First-principles data

crystal; space group; case; method; displacement of surface gadolinium atoms away from the middle of the slab [Å]
Gd2Tl; P63/mmc; (10-10) surface, ending in half a plane of Gd over GdTl; r²SCAN; -0.24